Calculated properties

Q: What does r2SCAN give for Ti3Pt2In3 [P-62m]?
A: The magnetisation is 0.042 T and the spin polarisation at Fermi level is 15 %.

Task: estimate the r2SCAN+U result for Co5O8 [C2].
Answer: net magnetic moment 0.00 μB per atom